First-principles data

## cubic NiSi₂ (Fm3̄m, no. 225), vacancy-mediated migration of beryllium, Si-site substitutional–vacancy pair, vacancy also on the Si site
r2SCAN results
remark: not checked against measurements
Eb(solute–vacancy), with Eb > 0 for attraction: -0.13 eV

## cubic CHf (Fm3̄m, no. 225), vacancy-mediated migration of tungsten, Hf-site substitutional–vacancy pair, vacancy also on the Hf site
RPBE on r2SCAN geometries results
remark: not checked against measurements
Eb(solute–vacancy), with Eb > 0 for attraction: 0.69 eV

## tetragonal MoSi₂ (I4/mmm, no. 139), vacancy-mediated migration of lanthanum, Si-site substitutional–vacancy pair, vacancy also on the Si site
RPBE on r2SCAN geometries results
remark: not checked against measurements; may not be converged with the cell's size
Eb(solute–vacancy), with Eb > 0 for attraction: 2.24 eV